Calculated properties

beta-trisilicon tetranitride, substitutional antimony on the nitrogen site, charge +1, spin 1/2, on the N site with 3 Si at a mean 1.74 Å, about Cs symmetry, nucleus: N with 3 Si at 1.72 to 1.76 Å, 2.87 Å from the atom with the most spin, mean of 2 alike by DD-PBE0 on HSE06 geometries (remark: this charge is never the stable one) → isotropic ¹⁴N hyperfine coupling a 12.2 MHz, axial ¹⁴N hyperfine coupling b (A∥ = a + 2b) 2.68 MHz, quadrupole coupling eQVzz/h of ¹⁴N -2.47 MHz, net spin on the atom (in its Voronoi cell) 0.052 electrons
wurtzite GaN in P63mc, Li on Ga's site, charge +1, spin 3/2, about Cs symmetry, nucleus: N with 3 Ga at 1.95 Å and 1 Li at 2.20 Å, with the most spin, mean of 3 alike by r2SCAN on HSE06 geometries (remark: a lower, rearranged state exists; the ground state is unsure; in a test radical the isotropic part was over 25% off the all-electron value) → isotropic ¹⁴N hyperfine coupling a 12.3 MHz, axial ¹⁴N hyperfine coupling b (A∥ = a + 2b) 8.44 MHz
sinoite (disilicon dinitride oxide), boron-hydrogen pair ($\mathrm{B_{Si}}$–$\mathrm{H_{i}}$), charge +1, spin 1/2, about C1 symmetry, nucleus: N with 1 B at 1.64 Å and 2 Si at 1.80 to 1.82 Å, with the most spin by hybrid DFT (HSE06) → isotropic ¹⁴N hyperfine coupling a 29.4 MHz, axial ¹⁴N hyperfine coupling b (A∥ = a + 2b) 37.0 MHz, quadrupole coupling eQVzz/h of ¹⁴N 3.68 MHz, field-gradient asymmetry η 0.13, net spin on the atom (in its Voronoi cell) 0.770 electrons, net s spin on the atom (in its PAW sphere) 0.020 electrons
AlN (aluminium nitride), aluminum vacancy, charge 0, spin 3/2, about C3v symmetry, nucleus: N with 4 Al at 1.88 to 1.91 Å, 5.04 Å from the atom with the most spin, mean of 3 alike by PBEsol on HSE06 geometries → isotropic ¹⁴N hyperfine coupling a 0.70 MHz, axial ¹⁴N hyperfine coupling b (A∥ = a + 2b) 0.67 MHz, quadrupole coupling eQVzz/h of ¹⁴N 0.20 MHz, net spin on the atom (in its Voronoi cell) 0.036 electrons